Simulation summary

[r2SCAN with spin–orbit coupling] cubic Cs₂LiY(BH₄)₆ (Fm3̄, cubic), conduction electrons: Seebeck coefficient at 900 K and a carrier concentration of 1e+18 cm⁻³ = -790 μV/K, Seebeck coefficient at 900 K and a carrier concentration of 1e+19 cm⁻³ = -592 μV/K, Seebeck coefficient at 900 K and a carrier concentration of 1e+20 cm⁻³ = -393 μV/K, Seebeck coefficient at 900 K and a carrier concentration of 1e+21 cm⁻³ = -196 μV/K
[r2SCAN with spin–orbit coupling] CuCdAlTe3 (Cm), holes (remark: The undoped crystal's own electrons and holes change the coefficient by 10 μV/K or more up to 10¹⁸ per cm³ at 900 K, and the second set's often at heavier doping and lower temperature too. Those values hang on the gap, and on giving electrons and holes the same relaxation time. r2SCAN usually makes a gap too narrow. HSE06 gives these bands a gap of 1.36 eV): Seebeck coefficient at 900 K and a carrier concentration of 1e+18 cm⁻³ = 581 μV/K, Seebeck coefficient at 900 K and a carrier concentration of 1e+19 cm⁻³ = 428 μV/K, Seebeck coefficient at 900 K and a carrier concentration of 1e+20 cm⁻³ = 240 μV/K, Seebeck coefficient at 900 K and a carrier concentration of 1e+21 cm⁻³ = 88 μV/K
[r2SCAN with spin–orbit coupling] monoclinic NaAu(SO₄)₂ (P2₁/c, monoclinic), conduction electrons (remark: The electrons are so heavy that they may hop rather than move in bands, which the calculation assumes): Seebeck coefficient at 900 K and a carrier concentration of 1e+18 cm⁻³ = -820 μV/K, Seebeck coefficient at 900 K and a carrier concentration of 1e+19 cm⁻³ = -621 μV/K, Seebeck coefficient at 900 K and a carrier concentration of 1e+20 cm⁻³ = -422 μV/K, Seebeck coefficient at 900 K and a carrier concentration of 1e+21 cm⁻³ = -217 μV/K
[r2SCAN with spin–orbit coupling] rhombohedral In₃AlO₆ (R3̄, rhombohedral), conduction electrons: Seebeck coefficient at 900 K and a carrier concentration of 1e+18 cm⁻³ = -459 μV/K, Seebeck coefficient at 900 K and a carrier concentration of 1e+19 cm⁻³ = -266 μV/K, Seebeck coefficient at 900 K and a carrier concentration of 1e+20 cm⁻³ = -103 μV/K
[HSE06 with spin–orbit coupling] brownmillerite Sr2In2O5 (Ima2), electrons: Seebeck coefficient at 900 K and a carrier concentration of 1e+18 cm⁻³ = -494 μV/K, Seebeck coefficient at 900 K and a carrier concentration of 1e+19 cm⁻³ = -299 μV/K, Seebeck coefficient at 900 K and a carrier concentration of 1e+20 cm⁻³ = -126 μV/K
[HSE] Dion–Jacobson RbNdTa₂O₇ (P4/mmm, tetragonal), hole-type charge carriers: Seebeck coefficient at 900 K and a carrier concentration of 1e+18 cm⁻³ = 813 μV/K, Seebeck coefficient at 900 K and a carrier concentration of 1e+19 cm⁻³ = 615 μV/K, Seebeck coefficient at 900 K and a carrier concentration of 1e+20 cm⁻³ = 417 μV/K, Seebeck coefficient at 900 K and a carrier concentration of 1e+21 cm⁻³ = 226 μV/K
[HSE06 with spin–orbit coupling] monoclinic BaZrGe₂O₇ (C2, monoclinic), conduction electrons: Seebeck coefficient at 900 K and a carrier concentration of 1e+18 cm⁻³ = -551 μV/K, Seebeck coefficient at 900 K and a carrier concentration of 1e+19 cm⁻³ = -354 μV/K, Seebeck coefficient at 900 K and a carrier concentration of 1e+20 cm⁻³ = -173 μV/K, Seebeck coefficient at 900 K and a carrier concentration of 1e+21 cm⁻³ = -71 μV/K
[r2SCAN with spin–orbit coupling] tetragonal ErS₂ (P4/nmm, tetragonal), hole-type charge carriers (remark: The undoped crystal's own electrons and holes change the coefficient by 10 μV/K or more up to 10²⁰ per cm³ at 300 K, up to 10²¹ at 600 K and up to 10²¹ at 900 K, and the second set's often at heavier doping and lower temperature too. Those values hang on the overlap, and on giving electrons and holes the same relaxation time. r2SCAN can close a real gap): Seebeck coefficient at 900 K and a carrier concentration of 1e+18 cm⁻³ = 1 μV/K, Seebeck coefficient at 900 K and a carrier concentration of 1e+19 cm⁻³ = 1 μV/K, Seebeck coefficient at 900 K and a carrier concentration of 1e+20 cm⁻³ = 1 μV/K, Seebeck coefficient at 900 K and a carrier concentration of 1e+21 cm⁻³ = 0 μV/K
[r2SCAN with spin–orbit coupling] fergusonite neodymium niobate, conduction electrons: Seebeck coefficient at 900 K and a carrier concentration of 1e+18 cm⁻³ = -787 μV/K, Seebeck coefficient at 900 K and a carrier concentration of 1e+19 cm⁻³ = -589 μV/K, Seebeck coefficient at 900 K and a carrier concentration of 1e+20 cm⁻³ = -391 μV/K, Seebeck coefficient at 900 K and a carrier concentration of 1e+21 cm⁻³ = -200 μV/K
[HSE06 with spin–orbit coupling] monoclinic Cs₃BP₂ (C2/c, monoclinic), hole-type charge carriers: Seebeck coefficient at 900 K and a carrier concentration of 1e+18 cm⁻³ = 813 μV/K, Seebeck coefficient at 900 K and a carrier concentration of 1e+19 cm⁻³ = 614 μV/K, Seebeck coefficient at 900 K and a carrier concentration of 1e+20 cm⁻³ = 416 μV/K, Seebeck coefficient at 900 K and a carrier concentration of 1e+21 cm⁻³ = 218 μV/K
[r2SCAN with spin–orbit coupling] monoclinic CaSn(PO₄)₂ (C2/m, monoclinic), conduction electrons: Seebeck coefficient at 900 K and a carrier concentration of 1e+18 cm⁻³ = -601 μV/K, Seebeck coefficient at 900 K and a carrier concentration of 1e+19 cm⁻³ = -404 μV/K, Seebeck coefficient at 900 K and a carrier concentration of 1e+20 cm⁻³ = -216 μV/K, Seebeck coefficient at 900 K and a carrier concentration of 1e+21 cm⁻³ = -89 μV/K
[r2SCAN with spin–orbit coupling] monoclinic Ba₂Ti₄O₉F₂ (C2/m, monoclinic), conduction electrons: Seebeck coefficient at 900 K and a carrier concentration of 1e+18 cm⁻³ = -760 μV/K, Seebeck coefficient at 900 K and a carrier concentration of 1e+19 cm⁻³ = -562 μV/K, Seebeck coefficient at 900 K and a carrier concentration of 1e+20 cm⁻³ = -363 μV/K, Seebeck coefficient at 900 K and a carrier concentration of 1e+21 cm⁻³ = -162 μV/K
[HSE06 with spin–orbit coupling] orthorhombic CaYCuSe₃ (Cmcm, orthorhombic), hole-type charge carriers: Seebeck coefficient at 900 K and a carrier concentration of 1e+18 cm⁻³ = 644 μV/K, Seebeck coefficient at 900 K and a carrier concentration of 1e+19 cm⁻³ = 446 μV/K, Seebeck coefficient at 900 K and a carrier concentration of 1e+20 cm⁻³ = 258 μV/K, Seebeck coefficient at 900 K and a carrier concentration of 1e+21 cm⁻³ = 107 μV/K
[r2SCAN with spin–orbit coupling] tetragonal WSi2 (I4/mmm), electrons (remark: The undoped crystal's own electrons and holes change the coefficient by 10 μV/K or more up to 10²¹ per cm³ at 300 K, up to 10²¹ at 600 K and up to 10²¹ at 900 K, and the second set's often at heavier doping and lower temperature too. Those values hang on the overlap, and on giving electrons and holes the same relaxation time. HSE06 gives these bands no gap): Seebeck coefficient at 900 K and a carrier concentration of 1e+18 cm⁻³ = 0 μV/K, Seebeck coefficient at 900 K and a carrier concentration of 1e+19 cm⁻³ = 0 μV/K, Seebeck coefficient at 900 K and a carrier concentration of 1e+20 cm⁻³ = -1 μV/K, Seebeck coefficient at 900 K and a carrier concentration of 1e+21 cm⁻³ = -10 μV/K
[r2SCAN with spin–orbit coupling] BaPt4As6 (C2/c), electrons (remark: The undoped crystal's own electrons and holes change the coefficient by 10 μV/K or more up to 10¹⁸ per cm³ at 600 K and up to 10¹⁹ at 900 K, and the second set's often at heavier doping and lower temperature too. Those values hang on the gap, and on giving electrons and holes the same relaxation time. r2SCAN usually makes a gap too narrow. HSE06 gives these bands a gap of 0.64 eV): Seebeck coefficient at 900 K and a carrier concentration of 1e+18 cm⁻³ = -103 μV/K, Seebeck coefficient at 900 K and a carrier concentration of 1e+19 cm⁻³ = -249 μV/K, Seebeck coefficient at 900 K and a carrier concentration of 1e+20 cm⁻³ = -194 μV/K, Seebeck coefficient at 900 K and a carrier concentration of 1e+21 cm⁻³ = -73 μV/K
[r2SCAN with spin–orbit coupling] Ga2Al2As2O9 (Pbam), holes: Seebeck coefficient at 900 K and a carrier concentration of 1e+18 cm⁻³ = 840 μV/K, Seebeck coefficient at 900 K and a carrier concentration of 1e+19 cm⁻³ = 642 μV/K, Seebeck coefficient at 900 K and a carrier concentration of 1e+20 cm⁻³ = 443 μV/K, Seebeck coefficient at 900 K and a carrier concentration of 1e+21 cm⁻³ = 242 μV/K